Computed values

We ran r2SCAN on Sb substituting for Ge (SbGe) in potassium germyl (KGeH3) in P2_1/m (1 in 6) and found that its ΔE_sub is 1.70 eV.

When Sb substituting for Ge (site 1 of 3) in La2Pt3HfGe4 in C222 (1 in 12) is calculated with N12 (remark: doubtful: it includes the strain energy of another functional's geometry), the ΔE_sub is 0.54 eV.